First-principles data

At the rev-vdW-DF2 level, the reaction Co(tmeda)Cl2* → Co(CH3N(CH2)CH2CH2N(CH3)CH3)Cl2* + H* on Co/Si-terminated CoSi(100) precovered with 14.1 Si per nm² (1.56 nm² cell, tmeda: tetramethylethylenediamine) (remark: this method missed its lab check on clean surfaces' barriers; the surface itself rearranges) shows a TS energy vs. gas-phase reactant of -0.58 eV.
According to r2SCAN+rVV10//rev-vdW-DF2, cleavage of Si2Cl6* into SiCl2SiCl3* + Cl* on a CoSi2(111) slab terminated by Si and pre-covered by 5.4 CH2CHCH2 per nm² (surface cell area 1.12 nm²) (remark: the same calculation in rev-vdW-DF2 missed its lab check on clean surfaces' barriers; the barrier may be too high, as the path starts above the reactants' lowest state; the surface itself rearranges; the layer rearranges into a higher form than its reference, and a lower one may exist; the barrier may be too low, as DFT didn't follow the whole path) has a TS energy vs. gas-phase reactant of 0.99 eV.
At the RPBE//rev-vdW-DF2 level, the elementary step Si(CH3)3(N(C(CH3)(NCH3))(CH3))(ads) → Me-amd(ads) + Si(CH3)3(ads) on the Co(0001) surface (Me-amd: N,N'-dimethylacetamidinate) shows a TS energy vs. gas-phase reactant of 2.32 eV.
At the optB88-vdW//rev-vdW-DF2 level, the surface reaction HCOOH* → CHOH* + O* over Mo(110) in the presence of 2.3 adsorbed acac groups per nm² (1.75 nm² cell, acac: acetylacetonate) (remark: the same calculation in rev-vdW-DF2 missed its lab check on clean surfaces' barriers; the layer has a lower arrangement that the search missed; any barrier to entering the layer is left out) shows a TS energy vs. gas-phase reactant of -1.17 eV.
According to rev-vdW-DF2, N2H4* → NH2NH* + H* on Ru(0001) precovered with 2.0 tmm nm⁻² (1.02 nm² cell, tmm: trimethylenemethane) (remark: this method missed its lab check on clean surfaces' barriers; any barrier to entering the layer is left out) has a TS energy vs. gas-phase reactant of -0.62 eV.
According to RPBE//rev-vdW-DF2, (CH3)2NNH2* → N(CH3)2* + NH2* over Rh(111) precovered with acetylacetonate at 1.9 nm⁻² (1.57 nm² cell, acac: acetylacetonate) (remark: any barrier to entering the layer is left out) has a TS energy vs. gas-phase reactant of 0.45 eV.
According to optB88-vdW//rev-vdW-DF2, Al(C2H5)3* → Al(C2H5)2* + C2H5* on the (001) face of θ-CuAl2, Al-terminated, with 2.2 hfac nm⁻² preadsorbed (1.83 nm² cell, hfac: hexafluoroacetylacetonate) (remark: the same calculation in rev-vdW-DF2 missed its lab check on clean surfaces' barriers; the barrier may be too high, as the path starts above the reactants' lowest state; the surface itself rearranges; counts from the reactant's rearranged layer; the top may be too high, as its layer is in a higher form than the reactant's; the search may have missed a lower arrangement of the layer; any barrier to entering the layer is left out; only an estimate, as no saddle converged) has a TS energy vs. gas-phase reactant of -0.56 eV.
At the rev-vdW-DF2 level, the reaction Ni(CH2CHCH2)(Cp)* → Ni(CH2CHCH2)* + (Cp)* on Ni/Si-terminated NiSi(111) precovered with 3.5 CH3 per nm² (surface cell area 1.16 nm²) (remark: this method missed its lab check on clean surfaces' barriers; the barrier may be far too high, as the path may not begin at the reactant's lowest pose; the layer rearranges into a higher form than its reference, and a lower one may exist) shows a TS energy vs. gas-phase reactant of -0.48 eV.
According to optB88-vdW//rev-vdW-DF2, the reaction Ni(CH2CHCH2)(Cp)* → Ni(CH2CHCH)(Cp)* + H* on Ni-terminated δ-Ni2Si(100) (axes b < a < c) precovered with 22.9 Ni per nm² (surface cell area 1.05 nm²) (remark: the same calculation in rev-vdW-DF2 missed its lab check on clean surfaces' barriers; the barrier may be too high, as the path starts above the reactants' lowest state; the program warned about an electronic state) has a TS energy vs. gas-phase reactant of -3.31 eV.
At the r2SCAN+rVV10//rev-vdW-DF2 level, the reaction Ir(C2H4)2(acac)* → Ir(CH3C(O)CC(CH3)O)(C2H4)2* + H* on Ir(211) precovered with 4.4 Al per nm² (1.82 nm² cell, acac: acetylacetonate) (remark: the same calculation in rev-vdW-DF2 missed its lab check on clean surfaces' barriers; the barrier may be far too high, as the path may not begin at the reactant's lowest pose) shows a TS energy vs. gas-phase reactant of -3.57 eV.
At the optB88-vdW//rev-vdW-DF2 level, hydrogen transfer from adsorbed SiHI3 to the Si-terminated HfSi(210) surface (b < c < a setting) to form adsorbed SiI3 (remark: the same calculation in rev-vdW-DF2 missed its lab check; it probably has a faster way to split; only an estimate, as no saddle converged; further bonds break past the saddle) shows a TS energy vs. gas-phase reactant of -1.57 eV.
According to rev-vdW-DF2, the reaction Ru(acac)2(CO)2* → Ru(acac)2(CO)* + CO* on Al-terminated RuAl(100) precovered with 14.9 Al per nm² (1.61 nm² cell, acac: acetylacetonate) (remark: this method missed its lab check on clean surfaces' barriers; the layer is metastable) has a TS energy vs. gas-phase reactant of -0.56 eV.
According to RPBE//rev-vdW-DF2, the surface reaction SiH4_ad → SiH3_ad + H_ad on Si-terminated MoSi2(112) (tetragonal phase) in the presence of 16.9 coadsorbed F per nm² (surface cell area 1.24 nm²) (remark: the layer has a lower arrangement that the search missed; the surface itself rearranges; the layer rearranges into a higher form than its reference, and a lower one may exist; may include a further rebuilding of the surface) has a TS energy vs. gas-phase reactant of 2.49 eV and a difference in gas-referenced transition-state energy between the covered and clean surfaces (covered − clean) of 1.79 eV.
According to optB88-vdW//rev-vdW-DF2, SiH3CH3* dissociation to CH3* and SiH3* on the Si-terminated TaSi2(10-12) surface at a precoverage of 15.7 F nm⁻² (surface cell area 1.53 nm²) (remark: the same calculation in rev-vdW-DF2 missed its lab check on clean surfaces' barriers; the layer has a lower arrangement that the search missed; the barrier may be too high, as the path starts above the reactants' lowest state; the surface itself rearranges; counts from the reactant's rearranged layer; the top may be too high, as its layer is in a higher form than the reactant's; the search may have missed a lower arrangement of the layer; may include a further rebuilding of the surface) has a TS energy vs. gas-phase reactant of 1.25 eV.
At the optB88-vdW//rev-vdW-DF2 level, the reaction Al(CH3)2Cl* → Al(CH3)Cl* + CH3* on Al-terminated γ-TiAl(110) precovered with 8.8 Cl per nm² (surface cell area 1.37 nm²) (remark: the same calculation in rev-vdW-DF2 missed its lab check on clean surfaces' barriers; the layer has a lower arrangement that the search missed; the barrier may be far too high, as the path may not begin at the reactant's lowest pose; the saddle has no imaginary mode on a rigid slab; the surface itself rearranges; counts from the reactant's rearranged layer; the top may be too high, as its layer is in a higher form than the reactant's; the search may have missed a lower arrangement of the layer; may include a further rebuilding of the surface; the layer is metastable; the saddle is mainly another motion than the bond's breaking) shows a TS energy vs. gas-phase reactant of 1.63 eV.
According to RPBE//rev-vdW-DF2, the reaction Al(CH3CH(CH2)CH3)2(Me-amd)* → Al(CH3CH(CH2)CH3)(Me-amd)* + CH3CH(CH2)CH3* on Al/Cu-terminated η2-CuAl(001) (axes b < c < a) (Me-amd: N,N'-dimethylacetamidinate) has a TS energy vs. gas-phase reactant of 0.56 eV.
At the RPBE//rev-vdW-DF2 level, the reaction NbBr5* → NbBr4* + Br* on Si-terminated NbSi2(10-12) precovered with 16.9 Nb per nm² (1.53 nm² cell) (remark: the surface itself rearranges; counts from the reactant's rearranged layer; the layer is metastable; only an estimate, as no saddle converged) shows a TS energy vs. gas-phase reactant of -4.96 eV.
At the optB88-vdW//rev-vdW-DF2 level, the reaction AlH3(N(CH3)3)* → AlH2(N(CH3)3)* + H* on Al/Ir-terminated IrAl(110) precovered with 9.8 F per nm² (surface cell area 1.02 nm²) (remark: the same calculation in rev-vdW-DF2 missed its lab check on clean surfaces' barriers; the layer has a lower arrangement that the search missed; the surface itself rearranges; counts from the reactant's rearranged layer; the top may be too high, as its layer is in a higher form than the reactant's; the search may have missed a lower arrangement of the layer; may include a further rebuilding of the surface) shows a TS energy vs. gas-phase reactant of -4.49 eV.
According to RPBE//rev-vdW-DF2, cleavage of SiH3N(CH3)2* into SiH2N(CH3)2* + H* on a NiSi2(111) slab terminated by Si and pre-covered by 1.7 PF3 per nm² (surface cell area 1.15 nm²) (remark: the barrier may be too high, as the path starts above the reactants' lowest state; the saddle has no imaginary mode on a rigid slab; any barrier to entering the layer is left out) has a TS energy vs. gas-phase reactant of 0.42 eV.
According to rev-vdW-DF2, the surface reaction WOF4_ad → WOF3_ad + F_ad on Si-terminated WSi2(112) (tetragonal phase) in the presence of 12.1 coadsorbed O per nm² (surface cell area 1.24 nm²) (remark: this method missed its lab check on clean surfaces' barriers; the barrier may be too high, as the path starts above the reactants' lowest state; the surface itself rearranges; the layer rearranges into a higher form than its reference, and a lower one may exist; may include a further rebuilding of the surface; DFT didn't follow the whole path; an earlier saddle may be higher) has a TS energy vs. gas-phase reactant of 0.45 eV.
At the r2SCAN+rVV10//rev-vdW-DF2 level, the reaction Al(N(CH3)2)2(CH3)* → Al(N(CH3)2)(CH3)* + N(CH3)2* on Al-terminated Al3Ti(110) precovered with 8.6 C per nm² (surface cell area 1.4 nm²) (remark: the same calculation in rev-vdW-DF2 missed its lab check on clean surfaces' barriers; the layer has a lower arrangement that the search missed; the surface itself rearranges; counts from the reactant's rearranged layer; may include a further rebuilding of the surface; any barrier to entering the layer is left out) shows a TS energy vs. gas-phase reactant of -3.96 eV.